Calculated properties

Ru2AgCu5 [P4/mmm, No. 123] | r²SCAN | calculated bandgap energy 0.00 eV
Co3InN [Pm-3m, No. 221] | rMS-RPBEl | calculated bandgap energy 0.00 eV